rock-salt lead selenide (Fm-3m, no. 225), lutetium dopant on a lead site, with 25% lutetium | DFT (PBEsol) | calculated largest spacing between adjacent energy levels near the Fermi level: 0.313 eV | calculated E_gap (HOMO-LUMO): 0.000 eV; vs measured: undoped PbSe (Fm-3m): band gap = 0.28 eV (direct)
monoclinic hafnium molybdate (C2/c, no. 15) | HISS | calculated largest spacing between adjacent energy levels near the Fermi level: 5.256 eV | calculated E_gap (HOMO-LUMO): 5.256 eV
InAlN2 (R3m, no. 160), neutral indium antisite on the aluminum site (site 1 of 2), supercell size: 32 atoms | DFT-LDA | calculated largest spacing between adjacent energy levels near the Fermi level: 0.521 eV | calculated E_gap (HOMO-LUMO): 0.521 eV; vs measured: Al0.5In0.5N (alloy, wurtzite, P63mc): optical gap = 2.56 eV (film, sputtered on sapphire, degenerate n-type 10^20-10^21 cm-3, Burstein-Moss shifted)
Cd5Zn2STe6 (P1) | DD-RSH-CAM | calculated largest spacing between adjacent energy levels near the Fermi level: 1.677 eV | calculated E_gap (HOMO-LUMO): 1.677 eV
Ga6N3P2As (C222, no. 21), silicon dopant on a phosphorus site, site fraction 1/4 | HSE06 hybrid DFT | calculated largest spacing between adjacent energy levels near the Fermi level: 0.381 eV | calculated E_gap (HOMO-LUMO): 0.217 eV | net μ_spin per cell: 1 Bohr magnetons | max. atomic spin moment ms: 0.194 Bohr magnetons
Sr4N2BrI (R-3m, no. 166), phosphorus dopant on a nitrogen site, site fraction 1/8 | DFT (PBEsol) | calculated largest spacing between adjacent energy levels near the Fermi level: 1.627 eV | calculated E_gap (HOMO-LUMO): 1.627 eV
TiPtS4 (P-3m1, no. 164) | HSE06+D3(BJ) | calculated largest spacing between adjacent energy levels near the Fermi level: 0.707 eV | calculated E_gap (HOMO-LUMO): 0.707 eV
CaMnF5 (C2/c, no. 15), indium dopant on a calcium site, site fraction 1/4 | r2SCAN+rVV10 (remark: not the ground state) | calculated largest spacing between adjacent energy levels near the Fermi level: 1.437 eV | calculated E_gap (HOMO-LUMO): 0.000 eV